r2SCAN+U+rVV10 run on Co(H₂PO₂)Cl·H₂O (space group Pbca) finished: energy per unit area required to peel a layer from the bulk = 16.9 meV Å⁻²
r2SCAN+U+rVV10 run on Mn₃H₁₃P₇O₁₇ (space group P1) finished: energy per unit area required to peel a layer from the bulk = 6.9 meV Å⁻²
r2SCAN+D4 run on zirconium niobium telluride (ZrNbTe₄) (space group P2/m) finished: energy per unit area required to peel a layer from the bulk = 18.5 meV Å⁻², exfoliation energy without dispersion correction = 6.9 meV Å⁻²
r2SCAN+rVV10 run on tantalum selenide (Ta₃₇Se₃₀) (space group Pm) finished: energy per unit area required to peel a layer from the bulk = 31.4 meV Å⁻², exfoliation energy without dispersion correction = 10.8 meV Å⁻²